Computed values

| Crystal | Space group | Theory | Result |
|---|---|---|---|
| hexagonal Cu₄Ge₂Mn₃ | #189 | r2SCAN meta-GGA | intraband plasma frequency 3.90 eV; Fermi velocity v_F (rms) 5.75 ×10⁵ m/s; figure of merit ρ_0λ 20.0 ×10⁻¹⁶ Ω m²; minimum unscreened plasma frequency 3.69 eV; maximum plasma frequency 4.30 eV; figure of merit ρλ along the optimal transport axis 17.1 ×10⁻¹⁶ Ω m² |
| tetragonal Pt₂SiSnSr | #129 | r2SCAN meta-GGA | intraband plasma frequency 4.81 eV; Fermi velocity v_F (rms) 6.57 ×10⁵ m/s; figure of merit ρ_0λ 14.7 ×10⁻¹⁶ Ω m²; minimum unscreened plasma frequency 3.20 eV; maximum plasma frequency 5.44 eV; figure of merit ρλ along the optimal transport axis 11.2 ×10⁻¹⁶ Ω m² |
| hexagonal CuZnZr | #194 | r2SCAN meta-GGA | intraband plasma frequency 4.80 eV; Fermi velocity v_F (rms) 5.06 ×10⁵ m/s; figure of merit ρ_0λ 11.3 ×10⁻¹⁶ Ω m²; minimum unscreened plasma frequency 3.09 eV; maximum plasma frequency 7.08 eV; figure of merit ρλ along the optimal transport axis 5.47 ×10⁻¹⁶ Ω m² |
| Ni3Sn5Sb | P2/m | r2SCAN meta-GGA | intraband plasma frequency 4.66 eV; Fermi velocity v_F (rms) 6.55 ×10⁵ m/s; figure of merit ρ_0λ 15.7 ×10⁻¹⁶ Ω m²; minimum unscreened plasma frequency 3.47 eV; maximum plasma frequency 5.38 eV; figure of merit ρλ along the optimal transport axis 11.8 ×10⁻¹⁶ Ω m² |
| cubic Fe₂InTa | #225 | r2SCAN meta-GGA | intraband plasma frequency 3.00 eV; Fermi velocity v_F (rms) 3.79 ×10⁵ m/s; figure of merit ρ_0λ 21.6 ×10⁻¹⁶ Ω m² |
| orthorhombic Ru₆Si₅V | #65 | r2SCAN meta-GGA | intraband plasma frequency 2.41 eV; Fermi velocity v_F (rms) 5.17 ×10⁵ m/s; figure of merit ρ_0λ 47.0 ×10⁻¹⁶ Ω m²; minimum unscreened plasma frequency 1.65 eV; maximum plasma frequency 2.88 eV; figure of merit ρλ along the optimal transport axis 36.5 ×10⁻¹⁶ Ω m² |
| orthorhombic AsTaZr | #62 | r2SCAN meta-GGA | intraband plasma frequency 3.01 eV; Fermi velocity v_F (rms) 3.73 ×10⁵ m/s; figure of merit ρ_0λ 22.1 ×10⁻¹⁶ Ω m²; minimum unscreened plasma frequency 2.69 eV; maximum plasma frequency 3.21 eV; figure of merit ρλ along the optimal transport axis 19.0 ×10⁻¹⁶ Ω m² |
| triclinic Mn₃O₆Re | #1 | r2SCAN+U | intraband plasma frequency 0.24 eV; Fermi velocity v_F (rms) 0.84 ×10⁵ m/s; figure of merit ρ_0λ 735 ×10⁻¹⁶ Ω m²; minimum unscreened plasma frequency 0.19 eV; maximum plasma frequency 0.29 eV; figure of merit ρλ along the optimal transport axis 540 ×10⁻¹⁶ Ω m² |
| monoclinic Ag₂AuPd₃ | #11 | r2SCAN meta-GGA | intraband plasma frequency 5.39 eV; Fermi velocity v_F (rms) 6.11 ×10⁵ m/s; figure of merit ρ_0λ 11.9 ×10⁻¹⁶ Ω m²; minimum unscreened plasma frequency 5.11 eV; maximum plasma frequency 5.54 eV; figure of merit ρλ along the optimal transport axis 10.5 ×10⁻¹⁶ Ω m² |
| tetragonal AgCuPt | #107 | r2SCAN meta-GGA | intraband plasma frequency 7.07 eV; Fermi velocity v_F (rms) 8.87 ×10⁵ m/s; figure of merit ρ_0λ 8.87 ×10⁻¹⁶ Ω m²; minimum unscreened plasma frequency 6.26 eV; maximum plasma frequency 7.45 eV; figure of merit ρλ along the optimal transport axis 7.75 ×10⁻¹⁶ Ω m² |
| rhombohedral CuIn₄Pt₂ | #166 | r2SCAN meta-GGA | intraband plasma frequency 6.57 eV; Fermi velocity v_F (rms) 9.32 ×10⁵ m/s; figure of merit ρ_0λ 11.0 ×10⁻¹⁶ Ω m²; minimum unscreened plasma frequency 5.87 eV; maximum plasma frequency 6.90 eV; figure of merit ρλ along the optimal transport axis 10.3 ×10⁻¹⁶ Ω m² |
| orthorhombic B₂Ir₂RhSc | #65 | r2SCAN meta-GGA | intraband plasma frequency 3.82 eV; Fermi velocity v_F (rms) 5.58 ×10⁵ m/s; figure of merit ρ_0λ 20.4 ×10⁻¹⁶ Ω m²; minimum unscreened plasma frequency 3.60 eV; maximum plasma frequency 4.16 eV; figure of merit ρλ along the optimal transport axis 15.0 ×10⁻¹⁶ Ω m² |